Crystal; Symmetry; Case; Functional; Formation energy [eV]
ScZr4Se8; R-3m; neutral Ar interstitial, 26-atom cell, from the pure elements; DFT-PBEsol; 2.70
Tl2SeBr6; No. 87; Se_Br^{×} (site 1 of 2), 36 atoms per supercell, pure elements as reference; PET-OMat-S (machine-learned potential); 1.39